Simulation summary

We ran DFT-LDA on the (11-20) surface of SrPdNiZn (R3m) (4.3 Å film) and found that its electronic density of states near the Fermi level (within about 0.2 eV) is 0.608 states/eV per atom.

We ran r²SCAN on the (100) surface of Mo2N (Pmmn) (7.2 Å film) and found that its electronic density of states near the Fermi level (within about 0.2 eV) is 0.617 states/eV per atom.

When the (010) facet of Ta$_3$V$_2$Mo$_3$ (Immm) (11.2 Å film) is calculated with HSE, the electronic density of states near the Fermi level (within about 0.2 eV) is 0.741 states/eV per atom.

We ran BLYP on a (111) film of Mn3Rh (about 8 Å thick) and found that its electronic density of states near the Fermi level (within about 0.2 eV) is 1.362 states/eV per atom.

When CrB-type zirconium monosilicide is calculated with GGA-PBEsol, the electronic density of states near the Fermi level (within about 0.2 eV) is 0.268 states/eV per atom and the average electron speed at the Fermi level is 4.922 10⁵ m/s.

We ran rVV10 on NbPt$_2$ (I4/mmm) and found that its electronic density of states near the Fermi level (within about 0.2 eV) is 0.496 states/eV per atom and its average electron speed at the Fermi level is 4.528 10⁵ m/s.

When the (100) surface of Ti6RhNi5 (C2/m) (6.4 Å film) is calculated with BEEF-vdW, the electronic density of states near the Fermi level (within about 0.2 eV) is 1.313 states/eV per atom.

We ran r²SCAN on the (11$\bar{2}$0) facet of LaIrAl$_2$ (R3m) (8.7 Å film) and found that its electronic density of states near the Fermi level (within about 0.2 eV) is 0.510 states/eV per atom.

We ran GGA-PBEsol on the (100) facet of Pd$_7$Cu$_5$ (C2/m) (10.8 Å film) and found that its electronic density of states near the Fermi level (within about 0.2 eV) is 1.379 states/eV per atom.

We ran r²SCAN on a 2D slab of OsTlOCl$_4$ (C2/m) (2 layers) and found that its electronic density of states near the Fermi level (within about 0.2 eV) is 0.444 states/eV per atom.

We ran HSE on a thin (001)-oriented layer of RuFeIr$_3$ (about 10 Å thick (on the ordered crystal's own axes), with Co for the outermost Ir) and found that its electronic density of states near the Fermi level (within about 0.2 eV) is 0.574 states/eV per atom, its spin polarization near the Fermi level is -23.72 % and its largest local magnetic moment (spin contribution) is 3.373 Bohr magnetons.

We ran r²SCAN+rVV10 on the (110) facet of Zr$_5$In$_3$ (Fmmm) (5.1 Å film) and found that its electronic density of states near the Fermi level (within about 0.2 eV) is 1.061 states/eV per atom.